First-principles data

At the LAK on r2SCAN geometries level, the metal atom (of those within 4 Å) whose 1s level changes most at an O vacancy (charge +2) in reduced-density amorphous InGaZnO4 (ρ = 5.53 g cm⁻³) (remark: such values missed their lab check; a learned potential made the glass; some sites include a lasting rearrangement of the glass) shows a maximum absolute ⁷¹Ga quadrupolar coupling constant C_Q among 10 sites where that atom is Ga of 64.5 MHz and a standard deviation (1σ) of the magnitude of the ⁷¹Ga quadrupolar coupling constant C_Q over 10 sites where that atom is Ga of 18.1 MHz.